DFT results

## intermetallic ZrMnAl (space group Amm2, no. 38)
r2SCAN+rVV10 results
spin polarisation of the current: 37 %
root-mean-square Fermi velocity: 2.28 10⁵ m/s
lowest plasma frequency of any direction: 1.79 eV
resistivity times mean free path: 27.7 10⁻¹⁶ Ω m²
resistivity times mean free path, along the best axis: 24.9 10⁻¹⁶ Ω m²
resistivity times mean free path, along the worst axis: 34.2 10⁻¹⁶ Ω m²